Computed values

rev-vdW-DF2 predicts that antiparallel BL HfS2 in the AbC AcB → AbC BaC sliding transition (strain: -2% biaxial, stacking order: bottom → top, anions: uppercase) (remark: not checked against measurements) has an ideal interlayer shear strength of 253 MPa.